Computed values

## In2AuAg in Fm-3m, No. 225
DFT (PBEsol) results
volume: 20.1 Å³/atom

## InAg2Bi in Pmmn, No. 59
hybrid DFT (HSE06) results
volume: 23.8 Å³/atom

## Sn2PtS3Se3 in P3m1, +1.2% uniaxial strain along [0001]
r2SCAN+D3(BJ) results
volume: 23.2 Å³/atom

## Hf3TiCN3 in Pmmm, No. 47
r2SCAN+SOC results
formation energy: -1.71 eV/atom

## Ti2TaNb3 in Cmmm
RPA@r2SCAN results
formation energy: 0.07 eV/atom

## ordered CaS0.25Se0.5Te0.25 in P-4m2, No. 115
PBE0 results
theoretical smallest direct gap: 4.369 eV

## YNi2In4 in I4/mmm, No. 139
DFT (PBEsol) results
remark: doubtful
resistivity from phonons at 300 K (in the basal plane): 53.44 μΩ cm

## NbRh in P4/mmm, No. 123, (100) plane strained biaxially by +1.6%
DFT (PBEsol) results
theoretical band gap: 0.00 eV
experimental value: unstrained NbRh (L1_0, P4/mmm): band gap 0 eV (a metal, no gap)

## YPd in Cmcm, No. 63
DFT (PBEsol) results
remark: without LO-TO splitting
highest zone-center phonon: 172 cm-1

## ilmenite-type nickel(II) titanate, -1% uniaxial deformation along [0001]
DFT (r2SCAN) results
remark: not the ground state
largest spin moment on one atom: 1.654 μB
energy relative to the unstrained cell: 0.719 meV/atom
uniaxial stress, positive in tension: -2.291 GPa
experimental value: unstrained NiTiO3 (trigonal, R-3): ordered moment 2.2 μB (for Ni, 4.2 K)

## ordered TaWS3.5Se0.5 in P3m1, No. 156
r2SCAN+D3(BJ) results
density of states within about 0.4 eV of the Fermi level: 0.326 states/eV per atom

## RbClF2 in R-3m, No. 166, at the lattice parameters of KClF2
HSE06+BSE results
binding energy of the lowest direct exciton: 4.600 eV
energy of the lowest bright exciton: 3.223 eV